DFT results

silicon (Si), substitutional nickel, charge-state-specific ground-state geometry / DD-r²SCAN / algebraically smallest eigenvalue of P$_{ij}$, the elastic dipole tensor, in the +1 charge state with E$_{F}$ at the valence-band edge (positive if the crystal expands) -7.3 eV / P$_{2}$ (principal elastic dipole components ordered P$_{1}$ ≤ P$_{2}$ ≤ P$_{3}$, positive = expansive), q = +1, E$_{F}$ = E$_{VBM}$ -6.4 eV / largest elastic dipole eigenvalue at charge +1, Fermi energy at the valence-band maximum (positive if the lattice expands) 1.3 eV
CaF2-type cobalt disilicide, complex of boron substituting for silicon and a silicon vacancy, at the global minimum of its migration energy profile / r2SCAN (remark: a rival form or path lies close; not checked against measurements) / lowest principal value of the force dipole tensor (positive when it dilates the crystal) -24.3 eV / second-largest principal component of the elastic dipole tensor (positive if the defect expands the lattice) -15.7 eV / maximum eigenvalue of the elastic dipole tensor P$_{ij}$ (positive = expansive) -6.2 eV
germanium (Ge), complex of substitutional phosphorus and hydrogen at an interstitial site, charge-state-specific ground-state geometry / DD-r²SCAN / lowest eigenvalue of the elastic dipole tensor in charge state 0 (positive for lattice expansion) -0.5 eV / intermediate eigenvalue of the elastic dipole tensor in charge state 0 (positive for lattice expansion) -0.5 eV / highest principal component of the elastic dipole tensor, P$_{max}$ (charge state 0, positive for expansion of the host) 4.6 eV
wurtzite GaN [P63mc], Mg on Ga's site next to a vacancy of Ga, in the lowest form on its migration path / r2SCAN (remark: the pair may not be bound; a rival form or path lies close; not checked against measurements) / algebraically smallest eigenvalue of P$_{ij}$, the elastic dipole tensor, in the -4 charge state with E$_{F}$ at the valence-band edge (positive if the crystal expands) 7.5 eV / P$_{2}$ (principal elastic dipole components ordered P$_{1}$ ≤ P$_{2}$ ≤ P$_{3}$, positive = expansive), q = -4, E$_{F}$ = E$_{VBM}$ 7.9 eV / largest elastic dipole eigenvalue at charge -4, Fermi energy at the valence-band maximum (positive if the lattice expands) 16.2 eV
rutile germania, ruthenium substituting for germanium, charge-state-specific ground-state geometry / r2SCAN (remark: the supercell may bias an open shell's anisotropy; not checked against measurements) / algebraically smallest eigenvalue of P$_{ij}$, the elastic dipole tensor, in the +1 charge state with E$_{F}$ at the valence-band edge (positive if the crystal expands) 4.6 eV / P$_{2}$ (principal elastic dipole components ordered P$_{1}$ ≤ P$_{2}$ ≤ P$_{3}$, positive = expansive), q = +1, E$_{F}$ = E$_{VBM}$ 8.4 eV / largest elastic dipole eigenvalue at charge +1, Fermi energy at the valence-band maximum (positive if the lattice expands) 9.7 eV
MnP-type nickel monosilicide [#62], nickel vacancy / PBEsol (remark: not checked against measurements) / lowest principal value of the force dipole tensor (positive when it dilates the crystal) -6.4 eV / second-largest principal component of the elastic dipole tensor (positive if the defect expands the lattice) -5.2 eV / maximum eigenvalue of the elastic dipole tensor P$_{ij}$ (positive = expansive) -4.5 eV
rutile tin dioxide [#136], magnesium at an interstitial site, at the global minimum of its migration energy profile / PBEsol (remark: not checked against measurements) / algebraically smallest eigenvalue of P$_{ij}$, the elastic dipole tensor, in the +2 charge state with E$_{F}$ at the valence-band edge (positive if the crystal expands) 3.0 eV / P$_{2}$ (principal elastic dipole components ordered P$_{1}$ ≤ P$_{2}$ ≤ P$_{3}$, positive = expansive), q = +2, E$_{F}$ = E$_{VBM}$ 7.5 eV / largest elastic dipole eigenvalue at charge +2, Fermi energy at the valence-band maximum (positive if the lattice expands) 14.6 eV
bixbyite In2O3 [Ia-3], Hf on In's site, in its lowest form at each charge / HSE06 (remark: not checked against measurements) / algebraically smallest eigenvalue of P$_{ij}$, the elastic dipole tensor, in the +1 charge state with E$_{F}$ at the valence-band edge (positive if the crystal expands) -1.5 eV / P$_{2}$ (principal elastic dipole components ordered P$_{1}$ ≤ P$_{2}$ ≤ P$_{3}$, positive = expansive), q = +1, E$_{F}$ = E$_{VBM}$ -1.2 eV / largest elastic dipole eigenvalue at charge +1, Fermi energy at the valence-band maximum (positive if the lattice expands) -0.8 eV